Computed values

According to r2SCAN+rVV10, a nanosheet of GaAsP2Se6 [R3] (2 monolayers) has an electron affinity (EA) of 4.38 eV. At the optB88-vdW level, a (010) slab of GST (Ge2Sb2Te5) [Cm] (film thickness 6.0 Å) (remark: doubtful: it includes the strain energy of another functional's geometry) shows a γ_surf of 0.24 J/m². At the r2SCAN+rVV10 level, HfZrSi2S2 [P4mm] shows an atomic volume of 16.7 Å³/atom. At the PW91 level, AlGaTi6C2 [P4/mmm] shows an electronic DOS in a window of about ±0.4 eV centered on the Fermi energy of 0.656 states/eV per atom. At the PBE0 level, Al2InScO6 [R3] shows a theoretical band gap of 6.11 eV. At the LDA level, zinc blende ZnS shows a theoretical widest DOS gap near the Fermi level EF of 2.373 eV and a theoretical HOMO-LUMO gap of 2.373 eV. Measurements on it find a band gap of 3.6 eV (sphalerite). According to rev-vdW-DF2, a nanosheet of BiSnSbTe4 [R3m] (2 monolayers) has a theoretical min. direct gap of 0.427 eV. According to PET-OMAD-S (machine-learned potential), In2GaP3 [Imm2] has an atomic volume of 23.5 Å³/atom. At the PBE level, a (11-20) slab of CuPt-type AlInP2 (film thickness 8.1 Å) shows an average nearest-neighbor distance ⟨dNN⟩ of 2.405 Å, a film thickness (nucleus to nucleus) of 6.827 Å and a shortest interatomic distance of 2.346 Å. According to PBEsol, AlScY2O6 [R3] (remark: doubtful) has an electron effective mass of 1.64 m_e. According to optB88-vdW, the (11-20) surface of Sn2SSe [R-3m] (8.3 Å film) has an electron affinity (EA) of 3.85 eV. According to PBEsol, a (100) slab of strontium hydride bromide (SrHBr) [P4/nmm] (film thickness 6.3 Å) has an electron affinity (EA) of 1.51 eV.